DFT results

DFT-LDA gives Al5TaTi4 (space group No. 123) a theoretical band gap Eg of 0.00 eV.
HSE12 predicts that yttrium sulfide (space group No. 164) has a theoretical band gap Eg of 2.97 eV. Measurements on Y2S3 (monoclinic, P21/m) find a band gap of 2.58 eV.
DD-RSH-CAM gives 2H-copper aluminum oxide ((11-20) plane strained biaxially by +2%) a theoretical band gap Eg of 3.98 eV.
HSE06 hybrid DFT gives CsNaCl2 (space group P4/nmm) a theoretical band gap Eg of 5.99 eV.
DFT (PBEsol) predicts that Cu2GeHgS2Te2 (space group No. 5) ((010) plane strained biaxially by -2%) has a theoretical band gap Eg of 0.00 eV.
rVV10 gives Al5GaN3P3 (space group No. 156) a theoretical band gap Eg of 0.00 eV.
DD-RSH-CAM gives BaF6SrZn (space group No. 44) a theoretical band gap Eg of 10.87 eV.
HSE06 hybrid DFT gives CuH2K (space group No. 12) (uniaxial [001] strain of +3%, laterally clamped) a theoretical band gap Eg of 2.24 eV.
HSE06 hybrid DFT predicts that As4BGaIn2 (space group No. 156) has a theoretical band gap Eg of 0.00 eV.
DD-PBE0 gives O6SnTiZn2 (space group No. 146) a theoretical band gap Eg of 4.67 eV.
DFT-LDA predicts that AcBLi2S4 (space group No. 121) has a theoretical band gap Eg of 1.75 eV.
r2SCAN meta-GGA gives MgLa2SnO6 (space group R-3) (+1.6% uniaxial strain along [0001]) a theoretical band gap Eg of 4.94 eV.